Simulation summary

Formula & Space group & Case & Functional & Result \\
\hline
Mg₃Rh₂PtZn₃ & P6̄2m, No. 189 & - & r2SCAN meta-GGA & zz component of the Pt electric-field-gradient tensor in its principal axis system -17.8 ×10²¹ V/m²; Pt quadrupolar asymmetry parameter ηQ 0.00 \\
Cr2RhIr & Cmmm & - & r2SCAN meta-GGA & zz component of the Ir electric-field-gradient tensor in its principal axis system -7.74 ×10²¹ V/m²; Ir quadrupolar asymmetry parameter ηQ 0.72; Ir quadrupolar coupling constant CQ (absolute value) 153 MHz; highest NQR transition frequency for Ir 82.7 MHz \\
Sr₂AuZn₄Ga₃ & P4̄m2, No. 115 & - & r2SCAN meta-GGA & zz component of the Au electric-field-gradient tensor in its principal axis system 12.3 ×10²¹ V/m²; Au quadrupolar asymmetry parameter ηQ 0.00 \\
FeRuIr & Imm2 & - & r2SCAN meta-GGA & zz component of the Ir electric-field-gradient tensor in its principal axis system -4.52 ×10²¹ V/m²; Ir quadrupolar asymmetry parameter ηQ 0.69; Ir quadrupolar coupling constant CQ (absolute value) 89.3 MHz; highest NQR transition frequency for Ir 48.1 MHz \\
Mg₆IrPd₅ & Cmmm, No. 65 & - & r2SCAN meta-GGA & zz component of the Ir electric-field-gradient tensor in its principal axis system -1.85 ×10²¹ V/m²; Ir quadrupolar asymmetry parameter ηQ 0.33; Ir quadrupolar coupling constant CQ (absolute value) 36.5 MHz; highest NQR transition frequency for Ir 18.6 MHz \\
Mg₈Cu₂Au & C2/m, No. 12 & - & r2SCAN meta-GGA & zz component of the Au electric-field-gradient tensor in its principal axis system -7.70 ×10²¹ V/m²; Au quadrupolar asymmetry parameter ηQ 0.85 \\
Ni₂PtAu & Pmmm, No. 47 & - & r2SCAN meta-GGA & zz component of the Pt electric-field-gradient tensor in its principal axis system 5.88 ×10²¹ V/m²; Pt quadrupolar asymmetry parameter ηQ 0.68 \\
TlIrO₃ & R3̄, No. 148 & - & r2SCAN+rVV10 & zz component of the Ir electric-field-gradient tensor in its principal axis system -17.9 ×10²¹ V/m²; Ir quadrupolar asymmetry parameter ηQ 0.00; Ir quadrupolar coupling constant CQ (absolute value) 352 MHz; highest NQR transition frequency for Ir 176 MHz \\
Sc₂HfIr₃Ge₃ & Amm2, No. 38 & - & r2SCAN meta-GGA & zz component of the Hf electric-field-gradient tensor in its principal axis system -5.04 ×10²¹ V/m²; Hf quadrupolar asymmetry parameter ηQ 0.06 \\
B19 WIr & Pmma, No. 51 & - & r2SCAN meta-GGA & zz component of the Ir electric-field-gradient tensor in its principal axis system -7.70 ×10²¹ V/m²; Ir quadrupolar asymmetry parameter ηQ 0.63; Ir quadrupolar coupling constant CQ (absolute value) 152 MHz; highest NQR transition frequency for Ir 80.9 MHz \\
Y₁₁Au₄In₉ & Cmmm, No. 65 & - & r2SCAN meta-GGA & zz component of the Au electric-field-gradient tensor in its principal axis system 11.4 ×10²¹ V/m²; Au quadrupolar asymmetry parameter ηQ 0.45; Au quadrupolar coupling constant CQ (absolute value) 151 MHz; highest NQR transition frequency for Au 78.2 MHz \\
LiY2Si2 & P4/mbm & - & r2SCAN meta-GGA & zz component of the Si electric-field-gradient tensor in its principal axis system -2.32 ×10²¹ V/m²; Si quadrupolar asymmetry parameter ηQ 0.97 \\
MnPtAu₂ & P4/mmm, No. 123 & - & r2SCAN meta-GGA & zz component of the Au electric-field-gradient tensor in its principal axis system 12.5 ×10²¹ V/m²; Au quadrupolar asymmetry parameter ηQ 0.55; Au quadrupolar coupling constant CQ (absolute value) 165 MHz; highest NQR transition frequency for Au 86.7 MHz \\
Sr₅Ni₂Sb & I4/mcm, No. 140 & 121Sb Mössbauer spectrum & r2SCAN meta-GGA & zz component of the Sb electric-field-gradient tensor in its principal axis system 4.78 ×10²¹ V/m² \\
BaMgAu₂Sn & I4̄m2, No. 119 & - & r2SCAN meta-GGA & zz component of the Au electric-field-gradient tensor in its principal axis system 25.7 ×10²¹ V/m²; Au quadrupolar asymmetry parameter ηQ 0.10; Au quadrupolar coupling constant CQ (absolute value) 341 MHz; highest NQR transition frequency for Au 171 MHz \\
BaAuCrTe3 & P21/m & - & r2SCAN+rVV10 & zz component of the Au electric-field-gradient tensor in its principal axis system 6.07 ×10²¹ V/m²; Au quadrupolar asymmetry parameter ηQ 0.21 \\